GaInNb6 in Pm-3, cubic, -1.2% uniaxial deformation along [111]
functional: HSE06
remark: doubtful: the cells may differ in a second way, such as a distortion that only some of them made, so their differences needn't come from the stated change
N(E) within ~0.2 eV of EF: 0.910 states/eV per atom

Nb5W4Co in P4/mmm, -3% biaxial strain in the (100) plane
functional: GAM
remark: not the ground state; doubtful
N(E) within ~0.2 eV of EF: 0.762 states/eV per atom

rock-salt indium phosphide in Fm-3m, cubic
functional: r²SCAN-L
N(E) within ~0.2 eV of EF: 0.544 states/eV per atom
avg. Fermi velocity vF: 6.514 10⁵ m/s

CuPt5P in P4/mmm, tetragonal, (001) in-plane biaxial strain of -0.75%
functional: r²SCAN-L
N(E) within ~0.2 eV of EF: 0.720 states/eV per atom

orthorhombic SnTi3, (001) in-plane biaxial strain of -3%
functional: HSE06
N(E) within ~0.2 eV of EF: 0.607 states/eV per atom
total energy per atom referenced to zero strain: 28.95 meV per atom
direction-averaged in-plane stress σip (positive for tension): -9.329 GPa

CdAg3 in Pm-3m
functional: WC
N(E) within ~0.2 eV of EF: 0.267 states/eV per atom
avg. Fermi velocity vF: 12.72 10⁵ m/s

CuCrTe2 in R-3m, at 8 GPa
functional: r²SCAN
remark: doubtful: it relaxed to a cell whose proportions differ from the given one's by over 8%
N(E) within ~0.2 eV of EF: 0.199 states/eV per atom
avg. Fermi velocity vF: 3.438 10⁵ m/s
spin polarisation of the electronic states near the Fermi level: 78.53 %
maximum spin magnetic moment on a single atom: 3.078 Bohr magnetons

Ge3Sn6C in R3m, rhombohedral
functional: mBEEF
N(E) within ~0.2 eV of EF: 0.121 states/eV per atom

MoN in P63/mmc, +2.4% uniaxial strain along [1-100], other dimensions held
functional: PBEsol
N(E) within ~0.2 eV of EF: 0.395 states/eV per atom
total energy per atom referenced to zero strain: 10.90 meV per atom
axial stress under uniaxial loading (tensile positive): 14.44 GPa

Al6CuNiIr2 in Amm2, orthorhombic, at 10 gigapascals
functional: vdW-DF-C09
N(E) within ~0.2 eV of EF: 0.320 states/eV per atom

Cd5S2SeTe2 in I4mm, tetragonal, at 2 gigapascals
functional: r²SCAN
N(E) within ~0.2 eV of EF: 0.122 states/eV per atom

Y8ON in C2, monoclinic, (010) in-plane biaxial strain of -1.5%
functional: MS1
N(E) within ~0.2 eV of EF: 1.268 states/eV per atom

InNbTaC in P-3m1, trigonal
functional: HSE06
N(E) within ~0.2 eV of EF: 0.336 states/eV per atom
Voigt–Reuss–Hill shear modulus: 116.0 GPa
VRH Young's modulus: 287.6 GPa
second-order elastic constant C11: 333.1 GPa
second-order elastic constant C12: 84.63 GPa
second-order elastic constant C13: 128.8 GPa

Zr2N2Te in P-3m1, trigonal, -0.75% uniaxial deformation along [11-20]
functional: PBEsol
N(E) within ~0.2 eV of EF: 0.138 states/eV per atom
total energy per atom referenced to zero strain: 0.528 meV per atom
axial stress under uniaxial loading (tensile positive): -1.274 GPa

BiLa4SbSe2 in P2/m, monoclinic
functional: PBEsol+SOC
N(E) within ~0.2 eV of EF: 0.469 states/eV per atom

NbInS3 in P21/m, monoclinic, (100) in-plane biaxial strain of +1%
functional: r²SCAN+D3(BJ)
N(E) within ~0.2 eV of EF: 0.202 states/eV per atom
total energy per atom referenced to zero strain: 1.342 meV per atom
direction-averaged in-plane stress σip (positive for tension): 1.184 GPa

Co2Lu2LaB2O3 in I4/mmm, tetragonal
functional: WC
N(E) within ~0.2 eV of EF: 0.288 states/eV per atom

SnIr2Cr in Fm-3m, cubic
functional: optB86b-vdW
N(E) within ~0.2 eV of EF: 0.728 states/eV per atom
avg. Fermi velocity vF: 2.257 10⁵ m/s
spin polarisation of the electronic states near the Fermi level: 74.76 %
maximum spin magnetic moment on a single atom: 2.921 Bohr magnetons

Ti2H3Br3 in Amm2
functional: rev-vdW-DF2
N(E) within ~0.2 eV of EF: 0.390 states/eV per atom
spin polarisation of the electronic states near the Fermi level: 48.79 %
maximum spin magnetic moment on a single atom: 0.233 Bohr magnetons

Li3Co2Hf3 in P-62m, hexagonal, with the lattice vectors of Hf3Co2Cu3
functional: r²SCAN
N(E) within ~0.2 eV of EF: 0.685 states/eV per atom

CuLaGe in P-6m2, hexagonal, (0001) in-plane biaxial strain of +1.5%
functional: HSE06
N(E) within ~0.2 eV of EF: 0.400 states/eV per atom
avg. Fermi velocity vF: 2.839 10⁵ m/s
total energy per atom referenced to zero strain: 5.629 meV per atom
direction-averaged in-plane stress σip (positive for tension): 2.657 GPa

Cd3SbBr3 in Pm-3m, cubic, (111) biaxial strain, ε∥ = -3.6%, ε⊥ = 0
functional: r²SCAN
N(E) within ~0.2 eV of EF: 0.114 states/eV per atom
total energy per atom referenced to zero strain: 27.52 meV per atom
direction-averaged in-plane stress σip (positive for tension): -4.404 GPa

MoCo4Ga3 in I4/mmm
functional: WC
N(E) within ~0.2 eV of EF: 0.445 states/eV per atom
spin polarisation of the electronic states near the Fermi level: 50.21 %
maximum spin magnetic moment on a single atom: 0.752 Bohr magnetons

NbCu2 in I4/mmm
functional: PBEsol
N(E) within ~0.2 eV of EF: 0.697 states/eV per atom
avg. Fermi velocity vF: 5.758 10⁵ m/s
Voigt–Reuss–Hill shear modulus: 61.31 GPa
VRH Young's modulus: 164.7 GPa
second-order elastic constant C11: 242.4 GPa
second-order elastic constant C12: 134.1 GPa